At the ωB97X-D3(BJ) level, the TS of the ligand exchange InHF2(g) + SiH4(g) → InH2F(g) + SiH3F(g) (singlet pathway) shows a length of the breaking In–F bond of 2.14 Å, an In-F Mayer bond order (breaking bond) of 0.34, a length of the breaking Si–H bond of 1.71 Å, a Si-H Mayer bond order (breaking bond) of 0.52, an In···H separation in the nascent bond of 1.85 Å and an In–H Mayer bond order (forming bond) of 0.43.